| crystal | symmetry | theory | result |
|---|---|---|---|
| SnMgCu₂STe₃ | Cm | DFT (r2SCAN) | average of the 4 shortest interatomic distances from the Mg site 2.716 Å |
| PtRh₃ | I4/mmm | PET-OMat-S (machine-learned potential) | ΔHf -0.02 eV per atom |